When the reaction Si-H* + Hf(MeCp)2Me(OMe) → Si-Hf(MeCp)2(OMe)* + CH4 (ligand exchange on a hydrogen-ended surface) on Si(100) (2×1) surface with two H per dimer, one on each dimer atom (slab model with a 1.18 nm² lateral cell) is calculated with RPBE//r2SCAN+rVV10 (remark: not checked against measurements; includes a rearrangement after desorption), the Ea,overall incl. desorption (largest energy increase from any state to a later one) is 1.93 eV.